Calculations on CdSnTe₂ (space group #166) with PBE yield a volume of 30.4 Å³/atom.
With PBE+D3(BJ), we obtain for 10H-PbI2 (space group P3m1) a formation energy of -0.93 eV/atom. When PbI2 (P-3m1) is measured, the formation enthalpy is -175.48 kJ/mol, or -0.60624 eV/atom (298 K).
With PBE, we obtain for Ge substituting for Ga in GaInAsSb (space group Pmm2) (25% Ge) a lattice constant a of 4.399 Å, a lattice constant b of 4.411 Å, a lattice constant c of 6.244 Å, a mean distance from the doped site to its 4 nearest neighbours of 2.665 Å and a change in volume per atom of 1.389 %.
With PBEsol, we obtain for Ga4AlPAs4 (space group Imm2) a lowest optical phonon at the zone centre (negative if imaginary) of 63.01 cm⁻¹.
Calculations on a thin film exposing the (101) face of TiO₂ (about 10 Å thick, with S for the outermost O) with LDA yield a computed band gap of 1.49 eV.
Calculations on InScGa2O6 (space group R3) with r2SCAN yield an electron effective mass of 0.32 m_e.
Calculations on rutile VO2 (space group P42/mnm) with PBEsol yield a density of states within about 0.4 eV of the Fermi level of 0.537 states/eV per atom, a spin polarisation near the Fermi level of 71.43 % and a largest spin moment on one atom of 1.016 μB.
With WC, we obtain for a neutral Cd-on-As antisite (8-fold site) in RbCd4As3 (space group R-3m) (32-atom cell, from the pure elements) (remark: doubtful: it includes the strain energy of another functional's geometry) a formation energy of 1.03 eV.